Simulation summary

[r2SCAN+rVV10] AgNbS2 (P63mc): formation energy per atom = -0.93 eV per atom